Computed values

- 2H-phase WS2 (P63/mmc) with 4.17% Mn-for-W substitution (dopant concentration 7.7×10²⁰ cm⁻³), layered bulk, q = 0 dopants in a periodic supercell, cell fixed at the host r2SCAN+rVV10 lattice, dopant site mm2, spin-orbit coupling not included: TASK on r²SCAN+rVV10 geometries (remark: not checked against measurements; another form is close in energy, and other methods may prefer it) magnetic moment per dopant atom 1 μB, local spin moment m_Mn 2.51 μB, magnetic moment on the ligands of Mn -0.49 μB
- α-Ga2O3 (R-3c) with W on 3.12% of the Ga sites (1.3×10²¹ cm⁻³), periodic array of neutral dopants, at the undoped r2SCAN lattice, site symmetry 3, no spin-orbit coupling: LAK on r²SCAN geometries (remark: not checked against measurements) magnetic moment per dopant atom 3 μB, local spin moment m_W 2.30 μB, magnetic moment on the ligands of W 0.14 μB
- substitutionally Ge-doped InAlP2 (P-4m2, 3.12% of P sites, 6.8×10²⁰ cm⁻³), ordered alloy supercell, periodic charge-neutral doping, pristine r2SCAN lattice constants, SOC not included: LAK on r²SCAN geometries (remark: not checked against measurements) magnetic moment per dopant atom 1 μB, local spin moment m_Ge 0.21 μB, magnetic moment on the ligands of Ge 0.14 μB
- W_Ti-doped TiO2 anatase (I41/amd) at 6.25% Ti-site occupancy (1.8×10^21 cm^-3), periodically doped with neutral impurities, r2SCAN cell parameters from before doping, excluding SOC: r2SCAN meta-GGA (remark: not checked against measurements) magnetic moment per dopant atom 0.91 μB, local spin moment m_W 0.37 μB, magnetic moment on the ligands of W -0.02 μB